DFT results

InSn4Te2 in R3m / DFT-r2SCAN / formation energy: -0.18 eV per atom
Al2 S4 V1 in P$\bar{3}$m1, #164 / r²SCAN+rVV10 / formation energy: -1.27 eV per atom
Ga2Ti2O7 in P21/c / DFT-r2SCAN / formation energy: -2.67 eV per atom
NiTi4O10 in I41/a / DFT-r2SCAN / formation energy: -2.76 eV per atom
OsBeSi in I4mm / DFT-r2SCAN / formation energy: -0.51 eV per atom
Ca2Al2SiO7 in Cc / DFT-r2SCAN / formation energy: -3.25 eV per atom [measured: Ca2Al2SiO7 (gehlenite, P-421m): formation enthalpy = -3.4374 eV/atom (298 K)]
Cs1 O6 Ru3 in P2$_1$/m, #11 / r²SCAN+U / formation energy: -1.13 eV per atom
Mo1 O6 Sr3 in R$\bar{3}$, #148 / DFT-r2SCAN / formation energy: -2.85 eV per atom